PBEsol ΔSCF on r²SCAN+rVV10 geometries run on Cl-terminated Si(111) (one Cl per top-layer Si atom), Xe atom (no bond to the surface) of reacted XeF2 (split into Xe (with no bond to the surface) and 2 × F (on Si)), adsorbed at an areal density of 0.87/nm² (remark: not checked against measurements; other products may be lower) finished: Xe 3d5/2 binding energy shift relative to Xe bonded to 2 F in gas-phase XeF2 = -4.38 eV